compound; symmetry; functional; remark; result
MgScMoO₄; Imma; PET-OMat-S (machine-learned potential); doubtful: it relaxed to a cell whose proportions differ from the given one's by over 8%; "shear modulus (Hill average) 52.29 GPa; Young's modulus (Hill average) 139.6 GPa; Poisson's ratio (Hill average) 0.335"
Zr₂Ta₃Fe; R3̄m; MACE-MPA-0 (machine-learned potential); -; "shear modulus (Hill average) 56.00 GPa; Young's modulus (Hill average) 148.5 GPa; elastic constant C11 228.9 GPa; elastic constant C12 100.7 GPa; elastic constant C13 108.7 GPa; elastic constant C33 191.0 GPa"
AgGa₂AsSeS; C222₁; PET-OMat-S (machine-learned potential); -; "shear modulus (Hill average) 24.19 GPa; Young's modulus (Hill average) 63.27 GPa; highest zone-centre vibration of the computed cell 300.3 cm⁻¹; energy of mixing from AgGa2AsSe2 and AgGa2AsS2 in the I-4m2 structure -1.296 meV/atom; Poisson's ratio (Hill average) 0.308; longitudinal speed of sound in a polycrystal 4.174 km/s"
ordered Zn₀.₅Hg₀.₅GeP₁.₅As₀.₅; P1; r²SCAN; -; "shear modulus (Hill average) 44.47 GPa; Young's modulus (Hill average) 111.7 GPa; highest zone-centre vibration of the computed cell 384.2 cm⁻¹; energy of mixing from Hg2Ge2P3As and Zn2Ge2P3As in the C2 structure 9.061 meV/atom; Poisson's ratio (Hill average) 0.256; longitudinal speed of sound in a polycrystal 4.961 km/s"